DFT results

Formula  Space group  System  Method  Result
ordered In0.5Ga0.5As0.5Sb0.5  No. 156  +1.6% (10-10) biaxial strain, out-of-plane dimension fixed  SevenNet-l3i5 (machine-learned potential)  strain-induced change in total energy 4.468 meV/atom; average of the two in-plane principal stresses (tension taken as positive) 1.428 GPa
Nb3Sb  Pm-3n  -2.4% biaxial strain in the (001) plane  AM05  strain-induced change in total energy 27.76 meV/atom; average of the two in-plane principal stresses (tension taken as positive) -10.56 GPa
Ga2ScN3  No. 186  +2.4% uniaxial deformation along [11-20]  CHGNet 0.3.0+D3(BJ) (machine-learned potential)  strain-induced change in total energy 2.431 meV/atom; uniaxial tensile stress (negative in compression) 2.546 GPa
iron palladium  No. 194  under biaxial strain of +2% in the (0001) plane  SevenNet-l3i5 (machine-learned potential)  strain-induced change in total energy 6.984 meV/atom; average of the two in-plane principal stresses (tension taken as positive) 3.826 GPa
zinc silicon nitride  No. 160  under biaxial strain of -0.8% in the (0001) plane  PET-MAD-S 1.6 (machine-learned potential)  strain-induced change in total energy 1.733 meV/atom; average of the two in-plane principal stresses (tension taken as positive) -3.364 GPa
MoSiC2  No. 160  under biaxial strain of -1.2% in the (10-10) plane  PET-MAD-S 1.6 (machine-learned potential)  strain-induced change in total energy 5.064 meV/atom; average of the two in-plane principal stresses (tension taken as positive) -5.672 GPa
IrPd2NiGe2  No. 115  +0.8% uniaxial deformation along [001]  PET-MAD-S 1.6 (machine-learned potential)  strain-induced change in total energy 0.743 meV/atom; uniaxial tensile stress (negative in compression) 1.947 GPa
TiSn3S4Se4  No. 8  -3% uniaxial deformation along [100]  PBEsol  strain-induced change in total energy 4.239 meV/atom; uniaxial tensile stress (negative in compression) -1.787 GPa
cubic Laves phase ScNi2  -  under biaxial strain of -1% in the (001) plane  PET-OMAD-S (machine-learned potential)  strain-induced change in total energy 1.807 meV/atom; average of the two in-plane principal stresses (tension taken as positive) -2.237 GPa
arsenic  -  two-dimensional (2D) nanosheet, +1% in-plane biaxial strain  PBE+D3  strain-induced change in total energy 1.735 meV/atom; average in-plane stress (tensile positive) 0.643 N/m
HfTiVN3  No. 107  under biaxial strain of +1.2% in the (001) plane  MACE-MPA-0 (machine-learned potential)  strain-induced change in total energy 4.665 meV/atom; average of the two in-plane principal stresses (tension taken as positive) 5.805 GPa
willemite-II silicon nitride  -  +1% uniaxial deformation along [001]  PBE  strain-induced change in total energy 0.710 meV/atom; uniaxial tensile stress (negative in compression) 2.415 GPa
ordered Sn1.5Si1.5N4  No. 6  under biaxial strain of +1.2% in the (010) plane  PBEsol  strain-induced change in total energy 3.825 meV/atom; average of the two in-plane principal stresses (tension taken as positive) 3.987 GPa
VW  No. 141  under biaxial strain of -3% in the (001) plane  PET-MAD-S 1.6 (machine-learned potential)  strain-induced change in total energy 29.11 meV/atom; average of the two in-plane principal stresses (tension taken as positive) -11.16 GPa
ordered PdNi3Ge3.5Si0.5  No. 6  +1% (001) biaxial strain, out-of-plane dimension fixed  SevenNet-0 (machine-learned potential)  strain-induced change in total energy 2.657 meV/atom; average of the two in-plane principal stresses (tension taken as positive) 2.934 GPa
ordered Zr0.5Ti0.5I4  No. 5  under biaxial strain of -1% in the (100) plane  PBE+D3(BJ)  strain-induced change in total energy 0.950 meV/atom; average of the two in-plane principal stresses (tension taken as positive) -0.386 GPa
Chevrel-phase Mo6SnS8  -  under biaxial strain of +1.6% in the (10-10) plane  PBEsol  strain-induced change in total energy 4.058 meV/atom; average of the two in-plane principal stresses (tension taken as positive) 2.281 GPa
hafnium silicate  No. 216  +2% (001) biaxial strain, out-of-plane dimension fixed  PBE  strain-induced change in total energy 12.09 meV/atom; average of the two in-plane principal stresses (tension taken as positive) 4.215 GPa
Ga2NP  No. 156  under biaxial strain of -2% in the (0001) plane  PET-OMat-S (machine-learned potential)  strain-induced change in total energy 8.761 meV/atom; average of the two in-plane principal stresses (tension taken as positive) -4.283 GPa
Fe6PdNi  No. 123  under biaxial strain of -4.5% in the (001) plane  PET-OMat-S (machine-learned potential)  strain-induced change in total energy 4.590 meV/atom; average of the two in-plane principal stresses (tension taken as positive) -1.018 GPa
Ga3TeS2  -  two-dimensional (2D) nanosheet, uniaxially strained in-plane by +0.75%, normal to a shortest lattice vector  PET-OMAD-S (machine-learned potential)  strain-induced change in total energy 0.395 meV/atom; uniaxial stress (tension positive) 0.514 N/m
La4LuSc3O12  P-1  +3% shear strain between [010] and [100]  PBEsol  strain-induced change in total energy 3.012 meV/atom; shear stress τ 2.396 GPa
ordered Cd0.375Zn0.625S  No. 156  +2% uniaxial deformation along [1-100]  PBEsol  strain-induced change in total energy 1.678 meV/atom; uniaxial tensile stress (negative in compression) 1.405 GPa
beta-Sn3N4  P63/m  -3% uniaxial strain along [0001]  CHGNet 0.3.0+D3(BJ) (machine-learned potential)  strain-induced change in total energy 4.146 meV/atom; uniaxial tensile stress (negative in compression) -2.689 GPa